DFT results

Task: estimate the r2SCAN+SOC result for the (110) surface of La3ZnIn2 (space group P4/mmm) (8.0 Å film) (remark: doubtful: it includes the strain energy of another functional's geometry).
Answer: surface energy σ 0.86 J/m²

Q: What does DFT-r2SCAN give for Bi<sub>Sb</sub> in Mg<sub>2</sub>InSbN<sub>4</sub> (space group Pmn2<sub>1</sub>) (1 in 4)?
A: The substitution energy E<sub>sub</sub> is 2.01 eV.